DFT results

alpha-gallium(III) nitride, uniaxial [1-100] strain of -1.2% by DFT-PBEsol => strain energy 1.499 meV atom⁻¹, σ (uniaxial, tension positive) -3.417 GPa
Cu8NiPt (space group P4/m), +1.6% equibiaxial strain in (001), other strain components zero by DFT-HSE06 => strain energy 5.730 meV atom⁻¹, mean in-plane stress (negative in compression) 4.576 GPa
chalcopyrite ZnSiP2 (space group I-42d), +0.8% uniaxial strain along [100] by DFT-PBEsol => strain energy 0.362 meV atom⁻¹, σ (uniaxial, tension positive) 0.827 GPa
SnSi7 (space group P-4m2), -1.2% biaxial strain in the (001) plane by PET-MAD-S 1.6 (machine-learned potential) => strain energy 2.674 meV atom⁻¹, mean in-plane stress (negative in compression) -1.664 GPa
1T-hafnium(IV) selenide, -0.75% (0001) biaxial strain by r²SCAN+rVV10 => strain energy 1.427 meV atom⁻¹, mean in-plane stress (negative in compression) -1.155 GPa
AlPS3Se (space group P1), +0.8% (001) biaxial strain by DFT-PBEsol => strain energy 0.178 meV atom⁻¹, mean in-plane stress (negative in compression) 0.156 GPa
wurtzite CdSe (space group P63mc), -1% biaxial strain in the (0001) plane by Stillinger-Weber (force field) => strain energy 2.010 meV atom⁻¹, mean in-plane stress (negative in compression) -1.174 GPa
AlGaNP (space group P1), uniaxial [100] strain of +2.25% by DFT-HSE06 => strain energy 3.971 meV atom⁻¹, σ (uniaxial, tension positive) 3.716 GPa
HP-Bi2O3 (space group P31c), +1.6% biaxial strain in the (10-10) plane by OFR2 => strain energy 2.065 meV atom⁻¹, mean in-plane stress (negative in compression) 1.490 GPa
Ga3AlAs2Sb2 (space group Pmm2), -0.8% biaxial strain in the (100) plane by rev-vdW-DF2 => strain energy 1.127 meV atom⁻¹, mean in-plane stress (negative in compression) -0.893 GPa
Cs2I2KNaO (space group Immm), -1.2% (001) biaxial strain by PET-OMat-S (machine-learned potential) => strain energy 1.277 meV atom⁻¹, mean in-plane stress (negative in compression) -0.444 GPa
Se2Te (space group C2/m), -3% (100) biaxial strain by r²SCAN+D3(BJ) => strain energy 16.54 meV atom⁻¹, mean in-plane stress (negative in compression) -2.670 GPa
chalcopyrite magnesium silicon arsenide (space group I-42d), -3% (110) biaxial strain by PET-OMat-S+D3(BJ) (machine-learned potential) => strain energy 10.06 meV atom⁻¹, mean in-plane stress (negative in compression) -2.332 GPa
CSi5 (space group P3m1), -0.8% (0001) biaxial strain by Tersoff (force field) => strain energy 1.556 meV atom⁻¹, mean in-plane stress (negative in compression) -1.931 GPa
GaSe3Sn (space group P-31m), +1.5% (0001) biaxial strain by r²SCAN+D3(BJ) => strain energy 5.002 meV atom⁻¹, mean in-plane stress (negative in compression) 1.982 GPa
half-Heusler TiIrAs (space group F-43m), +1% biaxial strain in the (001) plane by DFT-r2SCAN => strain energy 2.257 meV atom⁻¹, mean in-plane stress (negative in compression) 2.256 GPa
barium disulfide (space group Immm), +3.6% equibiaxial strain in (010), other strain components zero by DFT-r2SCAN => strain energy 17.51 meV atom⁻¹, mean in-plane stress (negative in compression) 2.444 GPa
Cu2SSe3SiZn (space group Cm), +1.6% (001) biaxial strain by r²SCAN+D3(BJ) => strain energy 2.861 meV atom⁻¹, mean in-plane stress (negative in compression) 1.421 GPa
ordered In0.6Al0.4P (space group I-4m2), +2% equibiaxial strain in (001), other strain components zero by PET-OMat-S (machine-learned potential) => strain energy 8.680 meV atom⁻¹, mean in-plane stress (negative in compression) 2.766 GPa
zinc-blende MgSe (space group F-43m), -1.5% biaxial strain in the (001) plane by DFT-PBEsol => strain energy 1.570 meV atom⁻¹, mean in-plane stress (negative in compression) -0.655 GPa
HfZrTiS6 (space group P3m1), +1.5% uniaxial strain along [11-20], other dimensions held by r²SCAN+D3(BJ) => strain energy 2.169 meV atom⁻¹, σ (uniaxial, tension positive) 2.131 GPa
4H-carborundum, uniaxial ε_[11-20] = +2.4%, ε⊥ = 0 by DFT-PBEsol => strain energy 8.685 meV atom⁻¹, σ (uniaxial, tension positive) 11.19 GPa
Cd4SSeTe2 (space group R3m), +1% biaxial strain in the (0001) plane, other dimensions held by DFT (LDA) => strain energy 2.165 meV atom⁻¹, mean in-plane stress (negative in compression) 1.148 GPa
LaAgOSe (space group P4/nmm), +2% uniaxial strain along [001], other dimensions held by MACE-MPA-0 (machine-learned potential) => strain energy 1.978 meV atom⁻¹, σ (uniaxial, tension positive) 1.563 GPa
hafnium dioxide (space group P4_2/nmc), -1.5% (110) biaxial strain by LDA+SOC => strain energy 8.241 meV atom⁻¹, mean in-plane stress (negative in compression) -8.120 GPa
Cu4Hg2SiGeS8 (space group Pm), +1% uniaxial strain along [100] by DFT-r2SCAN => strain energy 0.731 meV atom⁻¹, σ (uniaxial, tension positive) 1.202 GPa
ordered Ga0.75Al0.25N (space group P-43m), uniaxial [001] strain of +1.6% by DFT-r2SCAN => strain energy 1.595 meV atom⁻¹, σ (uniaxial, tension positive) 3.029 GPa
Ba2O6PbZr (space group Fm-3m), uniaxial ε_[111] = +1%, ε⊥ = 0 by DFT-r2SCAN => strain energy 1.164 meV atom⁻¹, σ (uniaxial, tension positive) 2.416 GPa
α-Bi2SeO5 (space group Aem2), +4.5% biaxial strain in the (001) plane by r²SCAN+D3(BJ) => strain energy 13.97 meV atom⁻¹, mean in-plane stress (negative in compression) 2.684 GPa
Ca2Cd3Se4Te (space group Cm), +2.25% uniaxial strain along [100] by DFT-r2SCAN => strain energy 2.913 meV atom⁻¹, σ (uniaxial, tension positive) 1.579 GPa
O1-NiO2 (space group P-3m1), +1.6% uniaxial strain along [1-100] by DFT (LDA) (remark: doubtful: it relaxed to a cell whose proportions differ from the given one's by over 8%) => strain energy 2.469 meV atom⁻¹, σ (uniaxial, tension positive) 5.434 GPa
strontium indium oxide (space group Pnma), +1.6% (001) biaxial strain by PET-MAD-S 1.6+D3(BJ) (machine-learned potential) => strain energy 5.167 meV atom⁻¹, mean in-plane stress (negative in compression) 3.839 GPa